First-principles data

According to PBEsol on HSE06 geometries, a Si dangling bond (backed by three Si) with added F (charge 0; at the interface; nearest its centre are F at 0.8 Å, Si at 0.8 Å and Si at 2.7 Å) in a stack of SiO2 on Si(001) (remark: atoms' shifts narrowly missed their lab check; one small model of the interface) has an initial-state Si 2p binding energy shift due to the defect, for a single atom 0.8 Å from the defect centre of 0.80 eV, an initial-state Si 2p binding energy shift due to the defect, for a single atom 2.7 Å from the defect centre of -0.04 eV, a mean initial-state Si 2p core-level shift (CLS) in binding energy due to the defect for 2 atoms at 2.8 Å from its centre of -0.03 eV, an initial-state O 1s binding energy shift due to the defect, for a single atom 3.3 Å from the defect centre of -0.18 eV, an initial-state O 1s binding energy shift due to the defect, for a single atom 3.5 Å from the defect centre of 0.01 eV and an initial-state O 1s BE shift due to the defect for the atom with the lower of 2 distinct values 3.6 Å from its center of -0.12 eV.